Computed values

GeBi2Te4, free-standing 2D crystal, strained +3% along both in-plane axes by DFT (r2SCAN) (remark: doubtful) -> ionization potential 5.6 eV
orthorhombic PtPd3Ni2Si3 in Amm2, #38, +3% uniaxial deformation along [100] by PET-OMat-S (machine-learned potential) -> V/N 14 A^3/atom
Sn2SbVO6 in Pmm2 by DFT (PBEsol) -> calculated band gap 0.0 eV
orthorhombic TiGeSi in Fdd2, #43, at a pressure of 4.5 GPa by DFT (PBE) -> calculated band gap 0.0 eV
orthorhombic Ti3VO8 in Immm, #71 by DFT (r2SCAN) (remark: doubtful: it includes the strain energy of another functional's geometry) -> formation energy -3.1 eV atom⁻¹
orthorhombic CrTiCN in Pmmm, #47, -1.2% (001) biaxial strain by PET-OMat-S (machine-learned potential) -> elastic strain energy 4.282 meV atom⁻¹, mean in-plane stress (negative in compression) -6.218 GPa
ZrSSe, free-standing 2D crystal, fixed SnSSe cell by DFT (LDA) -> ionization potential 6.1 eV
monoclinic PdPTe in Cm, #8 by MACE-MPA-0 (machine-learned potential) (remark: doubtful: it relaxed to a cell whose proportions differ from the given one's by over 8%) -> formation energy -0.1 eV atom⁻¹